According to r²SCAN with HSE06 band edges, an As interstitial (As$_\text{i}$) in HfO$_{4}$Zr in Cmmm, no. 65 (remark: a lower state may be missing) has an E$_{ZPL}$ (hole capture, initial charge -1) of 2.96 eV, a relaxation energy for hole capture in charge state -1 of 1.05 eV, a mean phonon energy ħω for hole capture at q = -1 of 51 meV, a lower bound on the Huang–Rhys factor S for hole capture in charge state -1 of 20.5, a crossing-point barrier for nonradiative multiphonon hole capture by the center in charge state -1 of 0.86 eV and a luminescence band width at room temperature for capture of a hole by the defect with charge -1 of 0.63 eV.

At the r²SCAN with HSE06 band edges level, a W interstitial (W$_\text{i}$) in zinc-blende GeSi in F-43m, no. 216 (remark: a lower state may be missing) shows a ZPL position for electron capture by a center of charge +1 of 0.77 eV, a relaxation energy for electron capture in charge state +1 of 0.10 eV, a mean phonon energy ħω for electron capture at q = +1 of 31 meV, a Huang–Rhys factor (lower bound) for electron capture in the +1 charge state of 3.1, a classical electron capture barrier ΔE$_{b}$ (initial charge +1) of 1.17 eV and an emission linewidth at room temperature for electron capture by the +1 charge state of 0.18 eV.

At the DD-RSH-CAM level, a Li dopant on a B site (Li$_\text{B}$) in h-BN in P6$_{3}$/mmc, no. 194 shows a ZPL position for electron capture by a center of charge 0 of 3.58 eV, a relaxation energy for electron capture in charge state 0 of 0.72 eV, a mean phonon energy ħω for electron capture at q = 0 of 125 meV, a Huang–Rhys factor (lower bound) for electron capture in the 0 charge state of 5.8, a classical electron capture barrier ΔE$_{b}$ (initial charge 0) of 2.84 eV and a photoluminescence peak energy for radiative recombination of a conduction-band electron with the defect in charge state 0 of 2.86 eV.

At the HSE06 level, a Co dopant on a C site (Co$_\text{C}$) in 3C-CSi (remark: this method missed its lab check on levels) shows a ZPL position for electron capture by a center of charge +2 of 1.48 eV, a relaxation energy for electron capture in charge state +2 of 0.37 eV, a mean phonon energy ħω for electron capture at q = +2 of 75 meV, a Huang–Rhys factor (lower bound) for electron capture in the +2 charge state of 4.9, a classical electron capture barrier ΔE$_{b}$ (initial charge +2) of 0.83 eV and a photoluminescence peak energy for radiative recombination of a conduction-band electron with the defect in charge state +2 of 1.11 eV.

According to DD-RSH-CAM, a Li dopant on a W site (Li$_\text{W}$) in tungstenite (S$_{2}$W) in P6$_{3}$/mmc, no. 194 has an E$_{ZPL}$ (hole capture, initial charge -2) of 1.02 eV, a relaxation energy for hole capture in charge state -2 of 0.04 eV, a photoluminescence peak energy for radiative recombination of a valence-band hole with the defect in charge state -2 of 0.98 eV and a luminescence band width at room temperature for capture of a hole by the defect with charge -2 of 0.11 eV.

At the HSE06 level, a Cr interstitial (Cr$_\text{i}$) in anatase (O$_{2}$Ti) (remark: a lower state may be missing; this method missed its lab check on levels) shows an E$_{ZPL}$ (hole capture, initial charge +3) of 2.37 eV, a relaxation energy for hole capture in charge state +3 of 1.43 eV, a mean phonon energy ħω for hole capture at q = +3 of 69 meV, a lower bound on the Huang–Rhys factor S for hole capture in charge state +3 of 20.8, a crossing-point barrier for nonradiative multiphonon hole capture by the center in charge state +3 of 0.15 eV and a photoluminescence peak energy for radiative recombination of a valence-band hole with the defect in charge state +3 of 0.94 eV.

At the HSE06 level, a Fe dopant on an Y site (Fe$_\text{Y}$) in Al$_{3}$N$_{4}$Y in Cm, no. 8 (atomically ordered alloy) (remark: this method missed its lab check on levels) shows an E$_{ZPL}$ (hole capture, initial charge -1) of 2.91 eV, a relaxation energy for hole capture in charge state -1 of 0.66 eV, a mean phonon energy ħω for hole capture at q = -1 of 82 meV, a lower bound on the Huang–Rhys factor S for hole capture in charge state -1 of 8.0, a crossing-point barrier for nonradiative multiphonon hole capture by the center in charge state -1 of 1.93 eV and a photoluminescence peak energy for radiative recombination of a valence-band hole with the defect in charge state -1 of 2.25 eV.

At the r²SCAN with HSE06 band edges level, an Au interstitial (Au$_\text{i}$) in monoclinic O$_{2}$Zr in P2$_{1}$/c, no. 14 (remark: a lower state may be missing; the carriers may be the host's own; an unsure finite-size correction) shows a ZPL position for electron capture by a center of charge +3 of 2.96 eV, a relaxation energy for electron capture in charge state +3 of 1.22 eV, a mean phonon energy ħω for electron capture at q = +3 of 73 meV, a Huang–Rhys factor (lower bound) for electron capture in the +3 charge state of 16.7, a classical electron capture barrier ΔE$_{b}$ (initial charge +3) of 0.62 eV and an emission linewidth at room temperature for electron capture by the +3 charge state of 0.75 eV.

According to HSE06, a C dopant on a S site (C$_\text{S}$) in wurtzite CdS has an E$_{ZPL}$ (hole capture, initial charge -1) of 1.18 eV, a relaxation energy for hole capture in charge state -1 of 0.51 eV, a mean phonon energy ħω for hole capture at q = -1 of 23 meV, a lower bound on the Huang–Rhys factor S for hole capture in charge state -1 of 22.4, a crossing-point barrier for nonradiative multiphonon hole capture by the center in charge state -1 of 0.21 eV and a photoluminescence peak energy for radiative recombination of a valence-band hole with the defect in charge state -1 of 0.66 eV.

According to HSE06, an As dopant on an O site (As$_\text{O}$) in zircon (O$_{4}$SiZr) (remark: not checked against measurements) has an E$_{ZPL}$ (hole capture, initial charge -1) of 4.16 eV, a relaxation energy for hole capture in charge state -1 of 0.96 eV, a mean phonon energy ħω for hole capture at q = -1 of 67 meV, a lower bound on the Huang–Rhys factor S for hole capture in charge state -1 of 14.3, a crossing-point barrier for nonradiative multiphonon hole capture by the center in charge state -1 of 2.67 eV and a photoluminescence peak energy for radiative recombination of a valence-band hole with the defect in charge state -1 of 3.20 eV.

According to DD-RSH-CAM, vanadium on a lattice site in diamond (C) (remark: this method missed its lab check on levels) has an E$_{ZPL}$ (hole capture, initial charge -1) of 3.05 eV, a relaxation energy for hole capture in charge state -1 of 0.08 eV, a mean phonon energy ħω for hole capture at q = -1 of 116 meV, a lower bound on the Huang–Rhys factor S for hole capture in charge state -1 of 0.7, a crossing-point barrier for nonradiative multiphonon hole capture by the center in charge state -1 of 27.35 eV and a photoluminescence peak energy for radiative recombination of a valence-band hole with the defect in charge state -1 of 2.96 eV.

According to DD-RSH-CAM, a Be dopant on an Y site (Be$_\text{Y}$) in bixbyite O$_{3}$Y$_{2}$ (Wyckoff 8a site, 6-fold coordinated by O, mean neighbour distance 2.28 Å) (remark: this method missed its lab check on levels) has a ZPL position for electron capture by a center of charge 0 of 4.53 eV, a relaxation energy for electron capture in charge state 0 of 1.37 eV, a mean phonon energy ħω for electron capture at q = 0 of 49 meV, a Huang–Rhys factor (lower bound) for electron capture in the 0 charge state of 27.7, a classical electron capture barrier ΔE$_{b}$ (initial charge 0) of 1.83 eV and a photoluminescence peak energy for radiative recombination of a conduction-band electron with the defect in charge state 0 of 3.16 eV.

According to r²SCAN with HSE06 band edges + a polaron self-interaction correction, a Mg dopant on a Sc site (Mg$_\text{Sc}$) in cubic O$_{3}$Sc$_{2}$ (24d Wyckoff site with 6 oxygen neighbors, average site–O distance 2.12 Å) (remark: a charge may not be stable; this method missed its lab check on levels) has a ZPL position for electron capture by a center of charge 0 of 4.63 eV, a relaxation energy for electron capture in charge state 0 of 1.13 eV, a mean phonon energy ħω for electron capture at q = 0 of 59 meV, a Huang–Rhys factor (lower bound) for electron capture in the 0 charge state of 19.2, a classical electron capture barrier ΔE$_{b}$ (initial charge 0) of 2.70 eV and an emission linewidth at room temperature for electron capture by the 0 charge state of 0.67 eV.

According to r²SCAN+rVV10 with HSE06 band edges, a Cr dopant on a Mo site (Cr$_\text{Mo}$) in rhombohedral MoS$_{2}$ (remark: this method missed its lab check on levels) has an E$_{ZPL}$ (hole capture, initial charge -1) of 1.05 eV, a relaxation energy for hole capture in charge state -1 of 0.13 eV, a mean phonon energy ħω for hole capture at q = -1 of 31 meV, a lower bound on the Huang–Rhys factor S for hole capture in charge state -1 of 4.1, a crossing-point barrier for nonradiative multiphonon hole capture by the center in charge state -1 of 1.66 eV and a luminescence band width at room temperature for capture of a hole by the defect with charge -1 of 0.20 eV.

At the HSE06 level, a Be dopant on an In site (Be$_\text{In}$) in Al$_{7}$InN$_{8}$ in Cm, no. 8 (atomically ordered alloy) (remark: not checked against measurements) shows a ZPL position for electron capture by a center of charge 0 of 3.52 eV, a relaxation energy for electron capture in charge state 0 of 1.16 eV, a mean phonon energy ħω for electron capture at q = 0 of 63 meV, a Huang–Rhys factor (lower bound) for electron capture in the 0 charge state of 18.4, a classical electron capture barrier ΔE$_{b}$ (initial charge 0) of 1.20 eV and a photoluminescence peak energy for radiative recombination of a conduction-band electron with the defect in charge state 0 of 2.36 eV.

According to r²SCAN with HSE06 band edges, a Mo dopant on an Y site (Mo$_\text{Y}$) in YAG (Al$_{5}$O$_{12}$Y$_{3}$) in Ia-3d, no. 230 has an E$_{ZPL}$ (hole capture, initial charge 0) of 4.03 eV, a relaxation energy for hole capture in charge state 0 of 1.30 eV, a mean phonon energy ħω for hole capture at q = 0 of 57 meV, a lower bound on the Huang–Rhys factor S for hole capture in charge state 0 of 23.0, a crossing-point barrier for nonradiative multiphonon hole capture by the center in charge state 0 of 1.43 eV and a luminescence band width at room temperature for capture of a hole by the defect with charge 0 of 0.72 eV.